MgAgCl₃(112̄0) surface (space group R3̄), 13.0 Å film
functional: r2SCAN
mean distance to the nearest neighbour: 2.476 Å
distance between the film's outermost nuclei: 12.77 Å
shortest distance between two atoms: 2.343 Å

TaMo₁₅ (space group Pm3̄m)
functional: HSE03
density of states within about 0.4 eV of the Fermi level: 0.466 states/eV per atom

SrPdSi (space group P213), (001) surface, 13.0 Å film
functional: HSE06
density of states within about 0.2 eV of the Fermi level: 0.394 states/eV per atom

La₃BiIn₄O₁₂ (space group Pm)
functional: PBEsol+D3
calculated band gap: 2.78 eV

Y2Ge2Bi (space group P4/mbm), neutral Y-on-Bi antisite, 30-atom cell
functional: r2SCAN+rVV10+SOC
density of states within about 0.4 eV of the Fermi level: 0.467 states/eV per atom

CoCu₆Al (space group Pmmm), Fe-for-Co substitution, 1 in 4
functional: r2SCAN
lattice constant a: 3.616 Å
lattice constant b: 3.635 Å
lattice constant c: 7.179 Å
mean distance from the doped site to its 12 nearest neighbours: 2.551 Å
change in volume per atom: 0.302 %

In6GaN7 (space group R-3), neutral In vacancy, 28-atom cell
functional: r2SCAN
mean outward shift of the defect site's first shell of neighbours: 0.191 Å
largest shift of a host atom: 0.254 Å

Pb₆S₂Se₃Te (space group P3m1), neutral Se antisite on the S site (site 1 of 2), 36-atom cell, from the pure elements
functional: SCAN
remark: doubtful: it includes the strain energy of another functional's geometry
formation energy: 0.01 eV

CrRh₃(311) surface (space group Pm3̄m), 5.6 Å film
functional: r2SCAN
remark: doubtful
density of states within about 0.2 eV of the Fermi level: 1.195 states/eV per atom
spin polarisation near the Fermi level: 31.66 %
largest spin moment on one atom: 3.413 μB

SrAuCuGe₂(100) surface (space group I4̄m2), 10.9 Å film
functional: PET-OMat-S (machine-learned potential)
surface energy: 0.76 J/m²

KLiZnTe₂ (space group I4̄m2), neutral K vacancy, 25-atom cell, from the pure elements
functional: r2SCAN
formation energy: 3.10 eV

HfTiV2Se8, neutral Hf-on-V antisite in a sheet, 36-atom cell, from the pure elements
functional: PET-OMat-S (machine-learned potential)
formation energy: -1.87 eV

Mg₅Ag₄Cu (space group P4/mmm), neutral Mg vacancy (site 1 of 3), 40-atom cell, from the pure elements
functional: PBEsol
formation energy: 1.62 eV

ordered Ga₀.₂Al₀.₈N (space group I4/m)
functional: B3LYP
calculated widest gap near the Fermi level: 5.132 eV
calculated gap between filled and empty levels: 5.132 eV

Ga4Al3P3As4 (space group Cm), Be substituting for Al (next to 2 As and 2 P), 1 in 6
functional: mBEEF
calculated widest gap near the Fermi level: 1.746 eV
calculated gap between filled and empty levels: 0.000 eV

Zr₂MoSi₆ (space group C222)
functional: PBEsol
density of states within about 0.2 eV of the Fermi level: 0.259 states/eV per atom
shear modulus (Hill average): 122.0 GPa
Young's modulus (Hill average): 292.7 GPa
Poisson's ratio (Hill average): 0.199
longitudinal speed of sound in a polycrystal: 7.722 km/s
transverse speed of sound in a polycrystal: 4.733 km/s

Co₃Zn₂Ge₂ (space group R3̄m)
functional: PBEsol
volume: 12.5 Å³ per atom

Sb3AsS6, Te substituting for S (site 4 of 6) in a sheet, 1 in 18
functional: HSE06
remark: doubtful: the cell isn't fully relaxed
calculated widest gap near the Fermi level: 2.169 eV
calculated gap between filled and empty levels: 2.169 eV

Pb₃SSe₂ (space group P1̄), neutral Pb self-interstitial, 24-atom cell, from the pure elements
functional: LDA
formation energy: 2.88 eV

Y₂AuP₂O (space group C2/m)
functional: PBEsol
lowest optical phonon at the zone centre (negative if imaginary): 36.81 cm⁻¹

SrPdSb (space group P6₃/mmc), neutral Sr antisite on the Sb site, 24-atom cell
functional: SCAN+rVV10
remark: doubtful
density of states within about 0.4 eV of the Fermi level: 0.426 states/eV per atom

purple plague (AuAl₂), Ag-for-Au substitution, 1 in 8
functional: vdW-DF-C09
remark: doubtful: it includes the strain energy of another functional's geometry
substitution energy: 1.22 eV

ordered Hg₀.₂₅Zn₀.₇₅Se(112̄0) surface (space group P3m1), 6.1 Å film
functional: HSE06
electron affinity: 3.69 eV

YRh₂B₂C, (100) film, about 8 Å thick, with Ir for the outermost Rh
functional: PBEsol
density of states within about 0.2 eV of the Fermi level: 0.386 states/eV per atom